r2SCAN gives tetragonal Ni₈Si (#139) a density ρ of 8.80 g/cc, an E_hull (compound itself excluded from the hull) of 27 meV atom⁻¹, a cohesion energy of 4.80 eV per atom and an electronic DOS g(E_F) of 0.81 per eV per atom. r2SCAN gives Mn3Ga2Al2 (C2/m) a TD-DFT optical penetration depth δ_p at λ = 30.4 nm of 34.9 nm, a TD-DFT optical penetration depth δ_p at λ = 58.4 nm of 22.8 nm, a TD-DFT reflectivity R at λ = 30.4 nm of 0.23 % and a TD-DFT reflectivity R at λ = 58.4 nm of 5.2 %. r2SCAN predicts that Zr3NbC4 (Pm-3m) has a current spin polarization P (majority minus minority) of 0.00 %, a min. plasma freq. over all directions of 4.85 eV, a maximum plasma frequency over all directions of 4.85 eV, a ρ × λ of 15.4 10⁻¹⁶ Ω m², a ρλ along the best axis of 15.4 10⁻¹⁶ Ω m² and a resistivity scaling figure of merit ρ_0 × λ (worst axis) of 15.4 10⁻¹⁶ Ω m². r2SCAN predicts that tetragonal Nb₅S₄ (#87) has a density ρ of 6.32 g/cc, an E_hull (compound itself excluded from the hull) of 13 meV atom⁻¹, a cohesion energy of 5.88 eV per atom and an electronic DOS g(E_F) of 0.54 per eV per atom.